DFT results

We ran HSE06 on IrCuZn4Si2 (space group P-6m2) and found that its D(E) averaged from about 0.2 eV below to about 0.2 eV above E_F is 0.238 states/eV per atom. We ran r²SCAN on ErFe2Si2 (space group I4/mmm) (remark: doubtful: the cell isn't fully relaxed) and found that its D(E) averaged from about 0.2 eV below to about 0.2 eV above E_F is 0.876 states/eV per atom, its near-E_F spin polarization is -56.20 % and its maximum local spin moment is 2.864 μ_B.